Computed values

monoclinic Fe5B2 [No. 15], (111)-oriented surface, slab: large by RPBE → adsorption energy of atomic hydrogen at the GGA-RPBE level -0.70 eV, CH3 adsorption energy (RPBE) 0.04 eV, RPBE adsorption energy difference ΔE_H − ΔE_CH3 -0.74 eV
Nb2Ir [P42/mnm], (001) surface by RPBE → adsorption energy of atomic hydrogen at the GGA-RPBE level -0.91 eV
monoclinic Sc5O6 [No. 12], (131)-oriented surface by RPBE → adsorption energy of atomic hydrogen at the GGA-RPBE level -0.65 eV
tetragonal MoSc [No. 129], (001)-oriented surface by RPBE → adsorption energy of atomic hydrogen at the GGA-RPBE level -0.618 eV
tetragonal In7Ba2Ge [No. 115], (112)-oriented surface by RPBE (remark: relaxed again to a volume 8% larger than its try's) → adsorption energy of atomic hydrogen at the GGA-RPBE level 0.25 eV, OH adsorption energy (RPBE) -0.49 eV, RPBE adsorption energy difference ΔE_H − ΔE_OH 0.75 eV
Ca2Pd6Sb [C2/m], (100) surface, slab: large by RPBE → adsorption energy of atomic hydrogen at the GGA-RPBE level -0.558 eV
hexagonal DyNd3 [No. 194], (0001)-oriented surface by RPBE → adsorption energy of atomic hydrogen at the GGA-RPBE level -0.76 eV
ZnAl [R-3m], (0001) surface by RPBE → adsorption energy of atomic hydrogen at the GGA-RPBE level 0.55 eV, adsorption energy of atomic oxygen at the GGA-RPBE level 0.32 eV, RPBE adsorption energy of H relative to that of O 0.22 eV